{"compound": "wurtzite aluminium nitride", "system": "C_N–Ge_Al center, charge -1, spin 1/2, about Cs symmetry, nucleus: Al with 4 N at 1.87 to 1.91 Å, 2.95 Å from the atom with the most spin, mean of 2 alike", "method": "PBEsol on HSE06 geometries", "remark": "this charge is never the stable one", "²⁷Al quadrupolar coupling constant [MHz]": -3.39, "site spin magnetisation (Voronoi-cell integration) [electrons]": 0.026}